Simulation summary

Task: estimate the harmonic transition-state theory on rev-vdW-DF2 result for Ru(CO)5(a) → Ru(CO)4(a) + CO(a) on Ru(0001) precovered with 7.5 × 10¹⁴ NH/cm² (cell cross-section 1.59 nm^2) (remark: this method missed its lab check on clean surfaces' barriers; a ligand is bound by another atom than usual; an adsorbed state may be short-lived; it may split as it lands; the layer has a lower arrangement that the search missed; may be too fast, as any rise to the separated fragments isn't counted).
Answer: log10 of the forward rate constant in s⁻¹ at 200 °C 12.1, log10 of the forward rate constant in s⁻¹ at 300 °C 12.2 and log10 of the forward rate constant in s⁻¹ at 400 °C 12.3

Q: What does HSE06 ΔSCF on r2SCAN+rVV10 geometries give for an N atom (bonded to 3 Si of the surface) of reacted NF3 (split into N (on Si) and 3 × F (on Si)) on Si(100)(2×1) with 0.5 ML NH2 and 0.5 ML H paired on each dimer, with NH2 confined to one side of the row (adsorption density 0.85 nm⁻²) (remark: not checked against measurements; other products may be lower)?
A: The ΔBE(N 1s) vs. gas-phase NF3 (reference N bonded to 3 F) is -13.15 eV.

Q: What does r²SCAN give for Ge on Ga's site next to Mg on Ga's site in beta-Ga2O3 [C2/m] (charge 0, on the Ga site with 4 O at 1.84 to 1.87 Å and the Ga site with 6 O at 1.94 to 2.07 Å, atom: O with 1 Ge at 1.74 Å, 1 Ga at 1.98 Å and 1 Mg at 2.08 Å, 1.7 Å from the defect)?
A: The QTAIM atomic charge of O in the ground state is -1.32 e and the Δq_Bader(O) relative to the pristine bulk is -0.02 e.

Q: What does DD-PBE0 on HSE06 geometries give for the Cu-Sn pair (Cu_i–Sn_Hf) in m-HfO2 (charge 0, spin 1/2, about C1 symmetry, nucleus: Sn with 5 O at 2.03 to 2.21 Å and 1 Cu at 2.45 Å, part of the defect and with the most spin) (remark: this charge is never the stable one)?
A: The spin-up minus spin-down electron count in the atom's Voronoi cell is 0.348 electrons.

Task: estimate the r2SCAN+rVV10 result for the reaction Zr-O-H* + ZrCl4 → Zr-O-ZrCl3* + HCl (next cycle's ligand exchange; following O-H* + ZrCl4 → O-ZrCl3* + HCl and then O-ZrCl3* + H2O → O-ZrCl2(OH)* + HCl and then O-ZrCl2(OH)* + H2O → O-ZrCl(OH)2* + HCl and then O-ZrCl(OH)2* + H2O → O-Zr(OH)3* + HCl; the grafted Zr is bonded to one O and one OH of the surface) on hydroxylated α-cristobalite SiO2(101) (single silanols, 4.9 OH/nm²) (slab area 1.63 nm² per cell).
Answer: energy of the slab's highest occupied state with respect to vacuum prior to reaction -7.67 eV, position of the initial slab's lowest empty electronic state relative to E_vac -1.26 eV and change in the supercell dipole moment along the outward surface normal from the pre-reaction surface to the TS -0.69 e Å

Task: estimate the LAK on r2SCAN geometries result for an O atom (bonded to 1 In and 3 Zn; 3.48 Å from the defect) at interstitial H (charge +1; as a hydroxyl; nearest metals Zn at 2.6 Å, In at 2.6 Å, Ga at 2.6 Å, In at 2.7 Å and Zn at 2.8 Å) in amorphous InGaZnO4 (remark: such values missed their lab check; a learned potential made the glass; includes a lasting rearrangement of the glass).
Answer: ¹⁷O quadrupole coupling C_Q (eQV_zz/h) -2.14 MHz

Task: estimate the r2SCAN+rVV10 result for polar orthorhombic (Pca21) HfO2 with Er on 6.25% of the cation sites and compensating vacancies on 1.56% of the O sites ((001) film at 0% biaxial strain, one quasi-random Hf30Er2O63 cell, uniform polarization reversal with the polar and spacer layers swapping roles).
Answer: average anion displacement during polarization switching, measured against the cations 0.544 Å and effective charge of an anion over its travel -1.95 e

Task: estimate the r2SCAN ΔSCF on r2SCAN+rVV10 geometries result for a C atom (bonded to 3 H and C; one of 2 alike) of intact adsorbed iPrOH on bare InP(110) (coverage 0.68 per nm²) (remark: its lab check passed, but had no case like this).
Answer: C 1s binding energy (referenced to the vacuum level of the adsorbate-free surface, calibrated to one measured line) 290.00 eV

Q: What does DD-PBE0 on HSE06 geometries give for Pd on Si's site in β-Si3N4 [P63/m] (charge -3, spin 1/2, about C1 symmetry, nucleus: N with 3 Si at 1.72 to 1.80 Å, 3.03 Å from the atom with the most spin)?
A: The a_iso(¹⁴N) is 4.42 MHz, the dipolar hyperfine coupling T of ¹⁴N (A∥ = A_iso + 2T) is 0.47 MHz, the ¹⁴N nuclear quadrupole coupling constant is -2.23 MHz and the spin-up minus spin-down electron count in the atom's Voronoi cell is 0.009 electrons.

Q: What does r²SCAN give for polar o-Hf0.5Zr0.5O2 co-doped on the cation sublattice with Sr (6.25%) and W (6.25%) (all stresses relaxed to zero, one SQS model Hf14Zr14Sr2W2O64, homogeneous (not domain-wall) switching with polar and spacer layers swapped) (remark: not checked against measurements)?
A: The energy barrier to polarisation reversal, ΔEb is 24.5 meV per formula unit, the ΔE between final and initial polarization states, E_final − E_initial, with dopants kept on their original sites is -7.0 meV per formula unit and the half the switched polarization along c is 49.6 μC/cm².

Task: estimate the transition-state theory on rev-vdW-DF2//r2SCAN+rVV10 result for the reaction AsH3(g) → AsH2* + H* (dissociative adsorption; AsH2 goes to the In atom and H to the As atom) at two bonded surface atoms (bare In and bare As) on adsorbate-free GaAs(110) (periodic surface cell, 1.35 nm²) (remark: r2SCAN+rVV10 missed its lab check on barriers).
Answer: log10 of the reaction rate per free site in s⁻¹ from the gas at 1 Torr and 400 °C -3.1, log10 of the reaction rate per free site in s⁻¹ from the gas at 1 Torr and 550 °C -2.0, log10 of the reaction rate per free site in s⁻¹ from the gas at 1 Torr and 700 °C -1.2, base-10 logarithm of the rate constant (s⁻¹) at 400 °C, with the adsorbed state as the initial state 3.8, base-10 logarithm of the rate constant (s⁻¹) at 550 °C, with the adsorbed state as the initial state 5.4 and base-10 logarithm of the rate constant (s⁻¹) at 700 °C, with the adsorbed state as the initial state 6.5

Q: What does HSE give for Mg on Al's site next to Zn on Al's site in alpha-Al2O3 [R-3c] (charge +1, spin 3/2, about C1 symmetry, nucleus: O with 3 Al at 1.88 to 1.99 Å and 1 Zn at 2.07 Å, 4.72 Å from the atom with the most spin)?
A: The ¹⁷O HFC principal value Aii (lowest in magnitude) is 3.57 MHz, the oxygen-17 hyperfine interaction tensor eigenvalue with the middle absolute value is 3.87 MHz, the largest-magnitude principal value of the ¹⁷O hyperfine tensor is -39.2 MHz and the core spin-polarisation contribution to A_iso(¹⁷O) is 12.1 MHz.

Task: estimate the LAK on r2SCAN geometries result for an O atom (bonded to 4 In; 3.19 Å from the defect) at an O vacancy (charge 0; the missing O was bonded to 4 In; nearest metals In at 1.4 Å, In at 2.1 Å, In at 2.2 Å, In at 2.5 Å and In at 3.8 Å) in amorphous In-Ga-Zn-O (In:Ga:Zn = 10:1:1) (remark: such values missed their lab check; a learned potential made the glass; it may ionize in a larger cell).
Answer: ¹⁷O quadrupole coupling C_Q (eQV_zz/h) 1.56 MHz

Q: What does rev-vdW-DF2 give for Co(acac)2 adsorbed on Si-terminated CoSi2(111) precovered with 4.0 CH3 per nm² (1.49 nm² cell, acac: acetylacetonate) (remark: the surface itself rearranges)?
A: The Bader net charge Q_ads is -1.98 e, the work-function difference between the surface with and without the adsorbate is -0.91 eV and the highest harmonic vibrational frequency of the adsorbate is 3082 cm^-1.

Task: estimate the rev-vdW-DF2 result for CH2OH(ads) on Ir(111) with an initial acetylacetonate coverage of 3.1 per nm² (1.61 nm² cell, acac: acetylacetonate) (remark: the layer has a lower arrangement that the search missed; the search may have missed a lower arrangement of the layer).
Answer: Bader net charge Q_ads -0.09 e, work-function difference between the surface with and without the adsorbate 0.20 eV and highest harmonic vibrational frequency of the adsorbate 3373 cm^-1

Q: What does HSE06 on r2SCAN geometries give for an O atom (bonded to 4 Zn at 1.94 to 2.00 Å) (the highest in coupling of 3 such) in amorphous ternary oxide containing indium and zinc in a mole ratio of 1 to 5 (pristine, quenched model 3) (remark: such values missed their lab check; a learned potential made the glass)?
A: The ¹⁷O quadrupole coupling C_Q (eQV_zz/h) is 2.93 MHz.

Q: What does r2SCAN+rVV10 give for the reaction Cu(py)2* + Br* → Cu vacancy + CuBr(py)2(g) (py = pyridine) at a top Cu atom (originally bonded to 3 Br) on CuBr(110) (1.78 nm^2 surface supercell) (remark: not checked against measurements; the whole slab distorted, so it may not be the real surface)?
A: The E_des(etch product) is 2.22 eV.

Task: estimate the HSE06 on r2SCAN geometries result for a Ga atom (neighbours O at 1.78, 1.83, 1.87 and 1.91 Å; nearest metal Ga at 3.12 Å; 2.39 Å from the defect) at interstitial H (charge +1; as a hydroxyl; nearest metals Ga at 2.4 Å, Ga at 2.5 Å, Ga at 2.5 Å, Zn at 3.0 Å and Ga at 3.1 Å) in amorphous ternary oxide containing gallium and zinc in a mole ratio of 5 to 1 (remark: such values missed their lab check; a learned potential made the glass).
Answer: nuclear quadrupole coupling constant C_Q of ⁷¹Ga 22.7 MHz and asymmetry parameter η of the electric field gradient tensor 0.48

Q: What does PBEsol on r2SCAN+rVV10 geometries give for a shorted FeCAP made of (001)-oriented Pca21 ZrO2 and W(110) electrodes (8 cation planes thick, bcc W strained to fit the film, abrupt single-domain model, polarization counted from cubic fluorite, with 1/2 O removed for each outermost cation at its top interface) (remark: not checked against measurements)?
A: The average electron barrier of the two contacts, poled up minus poled down is -0.18 eV and the ΔE (Pup state minus P_down state) is 0.19 J/m2.

Q: What does HSE give for an As antisite on the B site in cubic BAs (total spin moment of 0 μB in the +2 charge state and 1 μB in the +1 charge state) (remark: such values missed their lab check)?
A: The spectral width of the emission at T = 0 K (e⁻ capture, initial q = +2) is 0.11 eV and the emission linewidth at 0 K for hole capture by the +1 charge state is 0.12 eV.

Task: estimate the r²SCAN result for cubic indium arsenide InAs [F-43m] (uniaxial strain εzz, z ⊥ (110), εxx = εyy = εxy = 0).
Answer: ρv² of the slowest elastic wave at 21% elongation 7.2 GPa

Q: What does PBEsol on HSE06 geometries give for an Au dopant on a Zr site in monoclinic ZrO2 (charge +2, spin 1/2, about C1 symmetry, nucleus: Zr with 7 O at 2.03 to 2.28 Å, 2.17 Å from the atom with the most spin) (remark: the isotropic part lacks core polarization)?
A: The b(⁹¹Zr) (axial hf coupling, A∥ = a + 2b) is 0.03 MHz.

Task: estimate the binary-encounter-Bethe (BEB) theory on G0W0 levels//ωB97X-D3(BJ) result for gaseous Al(NMe2) (name: (dimethylamido)aluminium) (remark: not checked against measurements).
Answer: incident electron energy at maximum ionization cross section 64 eV

Q: What does CCSD(T)//ωB97X-D3(BJ) give for the gas-phase dissociation ScCl2(NEt2) → ScCl(NEt2) + Cl (remark: not checked against measurements)?
A: The bond cleavage energy at 0 K is 5.46 eV.

Q: What does PBEsol ΔSCF on r2SCAN+rVV10 geometries give for a Cl atom (in AlCl2; bonded to Al) of the adsorbed product of the step AlCl3 → AlCl2* + Cl* on bare Cu(111) (coverage 1.14 per nm²) (remark: not checked against measurements; the product may have lower forms)?
A: The ΔBE(Cl 2p3/2) vs. Cl bonded to Al in AlCl3(g) (adsorbate-free surface work function Φ added) is -2.90 eV.

Task: estimate the rev-vdW-DF2//r2SCAN+rVV10 result for the reaction Zr(hfac)* + 3 F* → Zr vacancy + ZrF3(hfac)(g) at a top Zr atom (originally bonded to 6 F; already out on the surface, 6.4 Å from its lattice site) on fluorinated m-ZrO2(-111), F areal density 18.0 × 10¹⁴ cm⁻² (rebuilt surface geometry, in-plane cell area 1.33 nm²) (remark: not checked against measurements; the surface has many rebuilt forms, and lower ones may exist; the surface is metastable, as it has a lower form).
Answer: E_des(etch product) 2.25 eV

Task: estimate the ωB97X-D3(BJ) result for the transition state of the gas-phase protolysis GeH2(NH2)2 + NH3 → GeH(NH2)3 + H2 (singlet path).
Answer: forming H–H bond length 1.18 Å and Mayer bond order for the newly forming hydrogen–hydrogen bond 0.47

Task: estimate the r2SCAN+rVV10 result for initially bare Rh(111), after adsorbing 12.1 S per nm² (0.75 nm² cell) (remark: a rebuilt layer, which a real surface needn't reach; from a provisional projection; r2SCAN+rVV10's magnetism here may be an artefact).
Answer: ICOHP(S-Rh), mean for added S bonded to 3 Rh -3.30 eV and average covalent bond order ICOBI between S and Rh for newly added S bonded to 3 Rh 0.54

Q: What does harmonic transition-state theory on optB88-vdW//rev-vdW-DF2 give for AlI* → Al* + I* bond scission on Al/Co-terminated CoAl (110) pre-covered with 6.6 O nm⁻² (cell cross-section 0.91 nm^2) (remark: the same calculation in rev-vdW-DF2 missed its lab check on clean surfaces' barriers)?
A: The log10 of the forward rate constant in s⁻¹ at 200 °C is 3.5, the log10 of the forward rate constant in s⁻¹ at 300 °C is 5.1, the log10 of the forward rate constant in s⁻¹ at 400 °C is 6.2 and the log10 of the reverse rate constant in s⁻¹ at 300 °C, per site at unit coverages is 8.4.

Q: What does HSE06 on r2SCAN geometries give for an O atom (bonded to 1 In and 3 Zn; 3.06 Å from the defect) at an O vacancy holding two H (charge +2; as one H on metal and a hydroxyl; the missing O was bonded to 1 In and 2 Zn; nearest metals Zn at 1.7 Å, In at 2.1 Å, Zn at 2.5 Å, In at 3.4 Å and In at 3.5 Å) in amorphous ternary oxide containing indium and zinc in a mole ratio of 2 to 1 (remark: such values missed their lab check; a learned potential made the glass)?
A: The ¹⁷O quadrupole coupling C_Q (eQV_zz/h) is -1.53 MHz.

Q: What does r2SCAN+rVV10 give for polar orthorhombic (Pca21) Hf0.5Zr0.5O2 with S on 1.56% of the anion sites (stress-free, one quasi-random Hf16Zr16O63S cell, uniform polarization reversal through the tetragonal structure)?
A: The volume per cation site at the transition state is 34.02 Å^3 and the calculated energy band gap (at the transition state) is 3.91 eV.

Task: estimate the GGA-PBEsol result for perovskite BaTiO3:K,Ta with 1 K_Ba and 1 Ta_Ti per 8 formula units (one quasi-random cell, stress-free, space group Cm, pseudocubic axes a ≤ b ≤ c, single domain at 0 K and fixed strain) (remark: the same calculation in r2SCAN+rVV10 missed its lab check; the cell is polar, so this may be a frozen ferroelectric's response).
Answer: relative permittivity εr in the b direction from the D–E chord between ±1 MV/cm 62.0, induced polarization ΔPb at 1 MV/cm (E ∥ b, polarity with the weaker response) 4.30 μC/cm², energy storage density at 1 MV/cm along b, in the stiffer direction 2.05 J/cm³, P_ind along b at 1 MV/cm (softer field polarity) 6.50 μC/cm² and energy storage density at 1 MV/cm along b, in the softer direction 3.63 J/cm³